With DFT (r2SCAN), we obtain for hexagonal GaMo3C2 in #187 a cell volume per atom of 12.1 Å³/atom.

With r2SCAN+U+rVV10, we obtain for TiN2O6 in P-1 a cell volume per atom of 13.6 Å³/atom.